DFT results

Formula & Case & Method & Calculated gap between filled and empty levels [eV] \\
\hline
21R-silicon carbide & Si-site Pd ($\mathrm{Pd_{Si}}$) (site 7 of 7), dopant: Pd, 14.3% & rMS-RPBEl & 0.000 \\